Computed values

* KBaGdWO$_{6}$ (space group #216): DFT-r2SCAN nearest neighbours (W–O) 1.92 Å, nearest neighbours (Gd–O) 2.28 Å, nearest neighbours (Ba–O) 2.98 Å, nearest neighbours (K–O) 2.98 Å
* HfZnAl2 (space group P4/mmm): DFT-r2SCAN nearest neighbours (Hf–Al) 2.84 Å, nearest neighbours (Zn–Al) 2.84 Å
* Ba$_{2}$AgAu$_{4}$Sb$_{3}$ (space group #115): r²SCAN+rVV10 nearest neighbours (Au–Sb) 2.70 Å, nearest neighbours (Ag–Au) 2.77 Å, nearest neighbours (Ba–Au) 3.62 Å
* BaGaB$_{4}$O$_{8}$(OH)·H$_{2}$O (space group #2): DFT-r2SCAN nearest neighbours (H–O) 0.96 Å, nearest neighbours (B–O) 1.35 Å, nearest neighbours (Ga–O) 1.86 Å, nearest neighbours (Ba–O) 2.70 Å
* ScZrTi (space group #63): DFT-r2SCAN nearest neighbours (Ti–Ti) 2.60 Å, nearest neighbours (Zr–Ti) 3.03 Å, nearest neighbours (Sc–Ti) 3.04 Å
* BaIn$_{2}$Bi (space group #63): r²SCAN+rVV10 nearest neighbours (In–In) 2.92 Å, nearest neighbours (In–Bi) 2.94 Å, nearest neighbours (Ba–Bi) 3.78 Å
* Ca$_{2}$Mg$_{3}$Ir$_{2}$Ga (space group #8): DFT-r2SCAN nearest neighbours (Ir–Ga) 2.55 Å, nearest neighbours (Mg–Ir) 2.64 Å, nearest neighbours (Ca–Ir) 2.93 Å
* Fr$_{3}$NaMn$_{2}$Cl$_{8}$ (space group #164): r²SCAN+U+rVV10 nearest neighbours (Mn–Cl) 2.31 Å, nearest neighbours (Na–Cl) 2.75 Å, nearest neighbours (Fr–Cl) 3.37 Å
* Mg$_{14}$CuGa (space group #187): DFT-r2SCAN nearest neighbours (Mg–Cu) 3.01 Å, nearest neighbours (Mg–Mg) 3.03 Å, nearest neighbours (Mg–Ga) 3.09 Å
* orthorhombic perovskite SmFeO$_{3}$: r²SCAN+U nearest neighbours (Fe–O) 2.01 Å, nearest neighbours (Sm–O) 2.31 Å
* Ag2ZnZr2F14 (space group C2/m): DFT-r2SCAN (remark: Its Ag is formally divalent, but has no moment here. Opposed spins weren't tried, and may lie lower and have a far wider gap, so this state and its values may be false) nearest neighbours (Ag–F) 2.00 Å, nearest neighbours (Zr–F) 2.00 Å, nearest neighbours (Zn–F) 2.02 Å
* Er(OH)3 (space group P63/m): DFT-r2SCAN nearest neighbours (O–H) 0.96 Å, nearest neighbours (Er–O) 2.37 Å
* K$_{6}$Te$_{2}$Se (space group #71): r²SCAN+rVV10 nearest neighbours (K–Se) 3.33 Å, nearest neighbours (K–Te) 3.48 Å
* Rh$_{2}$SnBi (space group #187): DFT-r2SCAN nearest neighbours (Rh–Sn) 2.71 Å, nearest neighbours (Rh–Bi) 2.74 Å
* Ag$_{2}$GaAsSe$_{4}$ (space group #82): r²SCAN+rVV10 nearest neighbours (Ga–Se) 2.42 Å, nearest neighbours (As–Se) 2.60 Å, nearest neighbours (Ag–Se) 2.62 Å
* Y$_{3}$RhIn$_{5}$ (space group #189): DFT-r2SCAN nearest neighbours (Rh–In) 2.86 Å, nearest neighbours (In–In) 2.90 Å, nearest neighbours (Y–Rh) 2.93 Å